First-principles data

Within PET-OMat-S (machine-learned potential), a neutral Ge vacancy defect (v_Ge) (site 5 of 5) in ordered Sn0.1Ge0.9 (#119) (supercell of 30 atoms, under germanium-rich conditions) is found to have an E_form of 1.6 eV.

A neutral Se vacancy defect (v_Se) (next to 3 Cd and 3 Sn) in CdSe4Sn3 (#166) (32-atom host supercell, chemical potentials taken from the elemental phases) was studied in r²SCAN+SOC (remark: doubtful: it includes the strain energy of another functional's geometry), where its E_form equals 2.4 eV.

Within DFT (r2SCAN), a neutral Zr vacancy (next to 3 C and 3 N) in Hf3Zr2C2N3 (Cm) (30-atom cell, from the pure elements) is found to have an E_form of 5.0 eV.

A neutral Hf vacancy defect (v_Hf) (next to 3 Se and 3 Te) in ordered HfSe1.25Te0.75 (#6) (24-atom host supercell, chemical potentials taken from the elemental phases) was studied in r²SCAN+D3(BJ), where its E_form equals 6.2 eV.

A neutral Li interstitial defect (Li_i) in BrHNa2O (#11) (30-atom host supercell, chemical potentials taken from the elemental phases) was studied in DFT (r2SCAN), where its E_form equals 1.6 eV.

Neutral Al on the Te site (Al_Te) in Al2SnTe (#122) (32-atom host supercell, chemical potentials taken from the elemental phases) was studied in PBEsol+D3 (remark: doubtful: it includes the strain energy of another functional's geometry), where its E_form equals 2.9 eV.

A neutral Ge vacancy defect (v_Ge) in CoGeY (#129) (24-atom host supercell, chemical potentials taken from the elemental phases) was studied in DFT (r2SCAN), where its E_form equals 3.4 eV.

A neutral Te vacancy (site 4 of 4) in a sheet of Ga6Te4SeS (60-atom cell, from the pure elements) was studied in DFT-PBEsol, where its E_form equals 1.8 eV.